DFT results

Calculations on HfAu4 (Pnma) with r2SCAN meta-GGA yield a smallest gold–gold separation d_min of 2.80 angstrom and a distance between the nearest hafnium and gold atoms of 2.86 angstrom.
With r2SCAN+rVV10, we obtain for C12H20CuN12Na2O18 (P-1) a distance between the nearest oxygen and hydrogen atoms of 0.97 angstrom, a distance between the nearest nitrogen and hydrogen atoms of 1.04 angstrom, a distance between the nearest carbon and oxygen atoms of 1.22 angstrom, a distance between the nearest carbon and nitrogen atoms of 1.35 angstrom, a distance between the nearest copper and nitrogen atoms of 1.93 angstrom and a distance between the nearest sodium and oxygen atoms of 2.29 angstrom.
Calculations on VWRu2 (P4/mmm) with r2SCAN meta-GGA yield a distance between the nearest vanadium and ruthenium atoms of 2.52 angstrom and a distance between the nearest tungsten and ruthenium atoms of 2.79 angstrom.
With r2SCAN meta-GGA, we obtain for Pd3Au3Al (Cmmm) a distance between the nearest palladium and aluminum atoms of 2.53 angstrom, a distance between the nearest gold and aluminum atoms of 2.65 angstrom, a distance between the nearest palladium and gold atoms of 2.71 angstrom and a smallest gold–gold separation d_min of 2.83 angstrom.
Calculations on ZrNiRh2 (P4/mmm) with r2SCAN meta-GGA yield a distance between the nearest nickel and rhodium atoms of 2.72 angstrom and a distance between the nearest zirconium and rhodium atoms of 2.72 angstrom.
With r2SCAN+rVV10, we obtain for Mg4MnTe5 (I-4) a distance between the nearest manganese and tellurium atoms of 2.73 angstrom and a distance between the nearest magnesium and tellurium atoms of 2.78 angstrom.
Calculations on La4NiAu (P2_1/m) with r2SCAN meta-GGA yield a distance between the nearest lanthanum and nickel atoms of 2.84 angstrom and a distance between the nearest lanthanum and gold atoms of 3.04 angstrom.
With r2SCAN+U, we obtain for MnSb3(PO4)6 (P1) a distance between the nearest phosphorus and oxygen atoms of 1.48 angstrom, a distance between the nearest manganese and oxygen atoms of 1.93 angstrom and a distance between the nearest antimony and oxygen atoms of 1.93 angstrom.
With r2SCAN+rVV10, we obtain for Y8NTe3S3 (R-3m) a distance between the nearest yttrium and nitrogen atoms of 2.48 angstrom, a distance between the nearest yttrium and sulfur atoms of 2.68 angstrom and a distance between the nearest yttrium and tellurium atoms of 3.05 angstrom.
Calculations on YScRu (P-62m) with r2SCAN meta-GGA yield a distance between the nearest scandium and ruthenium atoms of 2.76 angstrom and a distance between the nearest yttrium and ruthenium atoms of 3.02 angstrom.
Calculations on Cs2FeBr4 (P-1) with r2SCAN+U+rVV10 yield a distance between the nearest iron and bromine atoms of 2.44 angstrom and a distance between the nearest cesium and bromine atoms of 3.53 angstrom.
Calculations on Ag2Zn5Ga (I4mm) with r2SCAN meta-GGA yield a distance between the nearest zinc and gallium atoms of 2.59 angstrom, a smallest zinc–zinc separation d_min of 2.70 angstrom and a distance between the nearest silver and zinc atoms of 2.72 angstrom.
Calculations on C6H6BIO2 (P-1) with r2SCAN+rVV10 yield a distance between the nearest hydrogen and oxygen atoms of 0.98 angstrom, a distance between the nearest carbon and hydrogen atoms of 1.08 angstrom, a distance between the nearest boron and oxygen atoms of 1.37 angstrom, a smallest carbon–carbon separation d_min of 1.39 angstrom and a distance between the nearest carbon and iodine atoms of 2.12 angstrom.
With r2SCAN+U, we obtain for MgV8(PO4)12 (P1) a distance between the nearest phosphorus and oxygen atoms of 1.49 angstrom, a distance between the nearest vanadium and oxygen atoms of 1.78 angstrom and a distance between the nearest magnesium and oxygen atoms of 2.01 angstrom.
Calculations on CsNiNpSe3 (P2_1/m) with r2SCAN+rVV10 yield a distance between the nearest nickel and selenium atoms of 2.37 angstrom, a distance between the nearest neptunium and selenium atoms of 2.84 angstrom and a distance between the nearest cesium and selenium atoms of 3.60 angstrom.
Calculations on MnH2Se2O8 (P2_1/c) with r2SCAN+U yield a distance between the nearest hydrogen and oxygen atoms of 0.99 angstrom, a distance between the nearest selenium and oxygen atoms of 1.61 angstrom and a distance between the nearest manganese and oxygen atoms of 2.14 angstrom.
With r2SCAN meta-GGA, we obtain for Cd2(PO4)(OH) (P-1) a distance between the nearest hydrogen and oxygen atoms of 0.97 angstrom, a distance between the nearest phosphorus and oxygen atoms of 1.53 angstrom and a distance between the nearest cadmium and oxygen atoms of 2.20 angstrom.
With r2SCAN+rVV10, we obtain for CsCl-type strontium monotelluride (Pm-3m) a distance between the nearest strontium and tellurium atoms of 3.51 angstrom.
Calculations on LaYS3 (lanthanum yttrium sulfide) (P2_1/m) with r2SCAN+rVV10 yield a distance between the nearest yttrium and sulfur atoms of 2.62 angstrom and a distance between the nearest lanthanum and sulfur atoms of 2.85 angstrom.
With r2SCAN meta-GGA, we obtain for SrCu3 (P63/mmc) a smallest copper–copper separation d_min of 2.44 angstrom and a distance between the nearest strontium and copper atoms of 2.98 angstrom.
With r2SCAN+rVV10, we obtain for Rb2BeSnTe4 (Fddd) a distance between the nearest beryllium and tellurium atoms of 2.55 angstrom, a distance between the nearest tin and tellurium atoms of 2.72 angstrom and a distance between the nearest rubidium and tellurium atoms of 3.86 angstrom.
With r2SCAN meta-GGA, we obtain for Co2Si-type dinickel germanide a distance between the nearest nickel and germanium atoms of 2.35 angstrom.
Calculations on NdPt4In (F-43m) with r2SCAN meta-GGA yield a smallest platinum–platinum separation d_min of 2.69 angstrom, a distance between the nearest neodymium and platinum atoms of 3.17 angstrom and a distance between the nearest platinum and indium atoms of 3.17 angstrom.
With r2SCAN meta-GGA, we obtain for Ti2W3 (R-3m) a smallest tungsten–tungsten separation d_min of 2.66 angstrom and a distance between the nearest titanium and tungsten atoms of 2.72 angstrom.
Calculations on Na2YSbSe4 (P2/m) with r2SCAN+rVV10 yield a distance between the nearest antimony and selenium atoms of 2.87 angstrom, a distance between the nearest yttrium and selenium atoms of 2.87 angstrom and a distance between the nearest sodium and selenium atoms of 2.99 angstrom.
With r2SCAN+rVV10, we obtain for CaLa2As2 (P4/mbm) a distance between the nearest lanthanum and arsenic atoms of 3.04 angstrom and a distance between the nearest calcium and arsenic atoms of 3.06 angstrom.
Calculations on Cs2KNaS2 (Ibam) with r2SCAN+rVV10 yield a distance between the nearest sodium and sulfur atoms of 2.86 angstrom, a distance between the nearest potassium and sulfur atoms of 3.08 angstrom and a distance between the nearest cesium and sulfur atoms of 3.46 angstrom.
Calculations on UFeAs (C2/m) with r2SCAN meta-GGA yield a distance between the nearest uranium and iron atoms of 2.06 angstrom, a distance between the nearest iron and arsenic atoms of 2.42 angstrom and a distance between the nearest uranium and arsenic atoms of 2.86 angstrom.
Calculations on CeNF (R-3m) with r2SCAN meta-GGA yield a distance between the nearest cerium and nitrogen atoms of 2.27 angstrom and a distance between the nearest cerium and fluorine atoms of 2.52 angstrom.
With r2SCAN meta-GGA, we obtain for Y7Pt2S2 (Imm2) a distance between the nearest yttrium and platinum atoms of 2.84 angstrom and a distance between the nearest yttrium and sulfur atoms of 2.88 angstrom.
With r2SCAN meta-GGA, we obtain for Sr2Pd5Au5 (Pmmm) a distance between the nearest palladium and gold atoms of 2.74 angstrom and a distance between the nearest strontium and gold atoms of 3.15 angstrom.
Calculations on ZrNi3Zn2 (P-3m1) with r2SCAN meta-GGA yield a distance between the nearest nickel and zinc atoms of 2.39 angstrom and a distance between the nearest zirconium and nickel atoms of 2.60 angstrom.